According to GGA-PBE, Cl substituting for C in TiNbInC (space group P-6m2) (1 in 8) has a N(E) within ~0.4 eV of EF of 0.503 states/eV per atom.

According to LDA, TaNbN2 (space group P-6m2) has a N(E) within ~0.4 eV of EF of 0.101 states/eV per atom.

According to GGA-PBE, a neutral germanium-on-vanadium antisite defect in VWGe2Si2 (space group Amm2, #38) (36-atom supercell) has a N(E) within ~0.4 eV of EF of 0.338 states/eV per atom.

According to r²SCAN+D3(BJ), bismuth replacing tin in Sn2GeSe6 (space group P-3m1, #164) (1 out of 8) has a N(E) within ~0.4 eV of EF of 0.167 states/eV per atom.

At the r²SCAN+rVV10 level, a neutral W vacancy in WAl5 (space group P6322) (36-atom cell) shows a N(E) within ~0.4 eV of EF of 0.246 states/eV per atom.

At the r²SCAN level, Sn3Ge8Si3 (space group Cm) shows a N(E) within ~0.4 eV of EF of 0.059 states/eV per atom.

At the r²SCAN level, B1 vanadium carbide shows a N(E) within ~0.4 eV of EF of 0.550 states/eV per atom.

At the GGA-PBEsol level, a neutral vacancy on the zinc sublattice in Heusler Ni2ZnGe (32-atom supercell) shows a N(E) within ~0.4 eV of EF of 0.539 states/eV per atom.

At the GGA-PBE level, NbWO4 (space group P-421m, #113) shows a N(E) within ~0.4 eV of EF of 0.373 states/eV per atom.

According to r²SCAN, niobium replacing zirconium in C15 ZrCo2 (space group Fd-3m, #227) (doped with 25% niobium) has a N(E) within ~0.4 eV of EF of 1.238 states/eV per atom.

At the GGA-PBEsol level, HfTa2C3 (space group Immm, #71) shows a N(E) within ~0.4 eV of EF of 0.275 states/eV per atom.

According to r²SCAN+D3(BJ), In substituting for Mg in MgSnAs2 (space group R3m) (25% In) has a N(E) within ~0.4 eV of EF of 0.161 states/eV per atom.

At the LDA level, phosphorus replacing selenium (next to 3 Zr) in ZrPtS2Se2 (space group P-3m1, #164) (1 out of 16) shows a N(E) within ~0.4 eV of EF of 0.154 states/eV per atom.

According to GGA-PBE, zinc replacing gold (13-fold site) in gamma-brass Au5Cd8 (1 out of 10) (remark: doubtful) has a N(E) within ~0.4 eV of EF of 0.183 states/eV per atom.

According to GGA-PBEsol, phosphorus replacing carbon in NbC (niobium carbide) (space group I4/mmm, #139) (+1.6% biaxial strain in the (001) plane, 1/16 doping) has a N(E) within ~0.4 eV of EF of 0.349 states/eV per atom.

At the optB88-vdW level, TaPtSe4 (space group P-3m1, #164) shows a N(E) within ~0.4 eV of EF of 0.335 states/eV per atom.

According to GGA-PBEsol, As substituting for S in a sheet of PtSSe (12.5% As) has a N(E) within ~0.4 eV of EF of 0.338 states/eV per atom.

According to PBE+D3(BJ), neutral hydrogen at an interstitial site in NbMo2TaS8 (space group P-6m2, #187) (36-atom supercell) has a N(E) within ~0.4 eV of EF of 0.282 states/eV per atom.

According to r²SCAN, a neutral vacancy on the copper sublattice in CuIn2O4 (space group Fd-3m, #227) (28-atom supercell) has a N(E) within ~0.4 eV of EF of 0.443 states/eV per atom, a near-EF spin polarization of -85.38 %, a net spin magnetic moment per cell of 5 Bohr magnetons and a largest atomic spin magnetic moment of 0.872 Bohr magnetons.

At the optB88-vdW level, niobium indium carbide MAX phase shows a N(E) within ~0.4 eV of EF of 0.457 states/eV per atom.

At the r²SCAN level, FeRhGe (space group P-62m) shows a N(E) within ~0.4 eV of EF of 0.624 states/eV per atom, a near-EF spin polarization of -68.15 % and a largest atomic spin magnetic moment of 2.997 Bohr magnetons.

At the GGA-PBE level, BaLaCuBO5 (space group P4bm, #100) shows a N(E) within ~0.4 eV of EF of 0.097 states/eV per atom.

At the GGA-PBE level, Ta2ZrN3 (space group P-6m2, #187) shows a N(E) within ~0.4 eV of EF of 0.369 states/eV per atom.

At the GGA-PBE level, a neutral Pb vacancy in PbPd2As2 (space group P4/nmm) (30-atom cell) shows a N(E) within ~0.4 eV of EF of 0.484 states/eV per atom.

According to GGA-PBE, ScFeRh (space group Imma, #74) has a N(E) within ~0.4 eV of EF of 0.858 states/eV per atom, a near-EF spin polarization of -12.03 % and a largest atomic spin magnetic moment of 2.215 Bohr magnetons.

At the r²SCAN level, a neutral vacancy on the manganese sublattice in InMnO3 (space group P63/mmc, #194) (30-atom supercell) (remark: not the ground state) shows a N(E) within ~0.4 eV of EF of 0.078 states/eV per atom, a near-EF spin polarization of 99.98 %, a net spin magnetic moment per cell of 17 Bohr magnetons and a largest atomic spin magnetic moment of 3.062 Bohr magnetons.

At the GGA-PBEsol level, a neutral aluminum-on-copper antisite defect (13-fold site) in Ag2Cu2Al (space group I4mm, #107) (25-atom supercell) shows a N(E) within ~0.4 eV of EF of 0.263 states/eV per atom.

According to GGA-PBEsol, SiSn (space group R3m, #160) has a N(E) within ~0.4 eV of EF of 0.143 states/eV per atom.

At the GGA-PBEsol level, TaNbP2 (space group Cm, #8) shows a N(E) within ~0.4 eV of EF of 0.209 states/eV per atom.

At the PBE+D3(BJ) level, a neutral selenium-on-sulfur antisite defect (site 1 of 4) in Sn2S2SeTe (space group P3m1, #156) (36-atom supercell) shows a N(E) within ~0.4 eV of EF of 0.257 states/eV per atom.

According to GGA-PBEsol, Cl substituting for B in TiNbB4 (space group P6/mmm) (1 in 16) has a N(E) within ~0.4 eV of EF of 0.316 states/eV per atom.

At the GGA-PBE level, a neutral vacancy on the silicon sublattice (site 2 of 2) in VWSi2C4 (space group P3m1, #156) (32-atom supercell) shows a N(E) within ~0.4 eV of EF of 0.331 states/eV per atom.